Calculated properties

- MgPdRh2O6 (Cmmm): DFT-r2SCAN (remark: has imaginary modes; may be too low, without LO-TO splitting) upper limit of the phonon spectrum 756 cm⁻¹